formula & symmetry & case & method & remark & energy of cleavage [J/m^2] \\
\hline
TiSn$_{3}$S$_{7}$Se & #8 & 2D sheet, 2 layers thick & r²SCAN+D3(BJ) & - & 0.3 \\
H$_{4}$MgCdO$_{4}$ & #12 & 2D sheet, 2 layers thick & PBEsol+D3(BJ) & - & 1.0 \\
GeBi2Te4 & R3m & sheet, 1 layer & PBEsol & doubtful: it includes the strain energy of another functional's geometry & 0.2 \\
Bi$_{2}$Te$_{2}$Se & #166 & 2D sheet, 3 layers thick & PBE+D3(BJ) & - & 0.4 \\
Ga$_{2}$TeSe & #164 & 2D sheet, 2 layers thick & PBE+D3(BJ) & - & 0.3 \\
VSn$_{2}$S$_{3}$Se$_{3}$ & #8 & 2D sheet, 1 layer thick & LDA & doubtful & 0.3 \\
WMoSSe3 & Pmn21 & sheet, 3 layers & r²SCAN+D3(BJ) & - & 0.5 \\
HfSnS$_{2}$Se$_{2}$ & #6 & 2D sheet, 1 layer thick & LDA & - & 0.2 \\
HfPtS4 & P2/m & sheet, 2 layers & PBE+D3(BJ) & doubtful: the cells may differ in a second way, such as a distortion that only some of them made, so their differences needn't come from the stated change & 0.3 \\
Janus SnSSe & - & 2D sheet, 2 layers thick & MACE-MPA-0+D3(BJ) (machine-learned potential) & - & 0.4 \\
BiSb$_{5}$Se$_{3}$Te$_{6}$ & #8 & 2D sheet, 1 layer thick & PET-OMat-S+D3(BJ) (machine-learned potential) & - & 0.4 \\
BiSb$_{3}$Se$_{4}$Te$_{2}$ & #6 & 2D sheet, 2 layers thick & PBE+D3(BJ) & - & 0.4 \\
VNbAs2Br2 & Cm & sheet, 1 layer & PBE+D3(BJ) & - & 0.6 \\
MoSeTe & #8 & 2D sheet, 1 layer thick & rev-vdW-DF2 & - & 0.4 \\
WMoS$_{2}$Te$_{2}$ & #8 & 2D sheet, 2 layers thick & PET-OMAD-S+D3(BJ) (machine-learned potential) & - & 1.1 \\
Pt$_{2}$Se$_{3}$Te & #156 & 2D sheet, 2 layers thick & PBE+D3(BJ) & - & 0.8 \\
NbW$_{2}$S$_{5}$Se & #8 & 2D sheet, 1 layer thick & PBE+D3(BJ) & - & 0.6 \\
ScGaS$_{3}$ & #156 & 2D sheet, 1 layer thick & PET-OMat-S+D3(BJ) (machine-learned potential) & - & 0.5 \\
PtS$_{2}$ & #164 & 2D sheet, 2 layers thick & PET-MAD-S 1.6+D3(BJ) (machine-learned potential) & - & 0.5 \\
TiSnS$_{4}$ & #10 & 2D sheet, 1 layer thick & r²SCAN+rVV10 & - & 0.3 \\
3R-MoSe$_{2}$ & - & 2D sheet, 1 layer thick & PBE+D3(BJ) & - & 0.5 \\
rhombohedral MoS$_{2}$ & - & 2D sheet, 2 layers thick & PBE+D3(BJ) & - & 0.5 \\
HfSSe & #156 & 2D sheet, 5 layers thick & PBE & doubtful: it includes the strain energy of another functional's geometry & 0.0 \\
rhombohedral WS$_{2}$ & - & 2D sheet, 1 layer thick & PBE+D3(BJ) & - & 0.6 \\
2H-TaS$_{2}$ & #194 & 2D sheet, 3 layers thick & PBE+D3(BJ) & - & 0.6 \\
BiSbTe$_{3}$ & #12 & 2D sheet, 2 layers thick & PBE+D3 & - & 0.4 \\
PbSiN$_{2}$ & #156 & 2D sheet, 3 layers thick & PET-OMat-S+D3(BJ) (machine-learned potential) & - & 0.5 \\
AuScSSe & P3m1 & sheet, 3 layers & PBE+D3(BJ) & - & 0.5 \\
Sc2SeTe2 & R3m & sheet, 3 layers & PET-OMAD-S+D3(BJ) (machine-learned potential) & - & 0.7 \\
epsilon-InSe & #187 & 2D sheet, 2 layers thick & PET-OMat-S+D3(BJ) (machine-learned potential) & - & 0.3 \\
WReS4 & Cm & sheet, 2 layers & PBE+D3(BJ) & - & 0.6 \\
VS$_{2}$ & #164 & 2D sheet, 3 layers thick & r²SCAN+rVV10 & - & 0.4 \\